crystal; space group; theory; volume [Å³ per atom]
ZrHf2Se6; P-31m; r2SCAN+D3(BJ); 25.2
Ir2Rh7; P-31m; GGA-PBEsol; 13.6
IrNiCu4Ag; Cm; r²SCAN; 12.6
TiNb2; I4/mmm; GGA-PBEsol; 17.1